Calculated properties

The (010) surface of Mg5ZnO6 (space group Cmmm) (12.7 Å film) was studied in MACE-MPA-0+D3(BJ) (machine-learned potential), where its surface energy equals 1.17 J m⁻².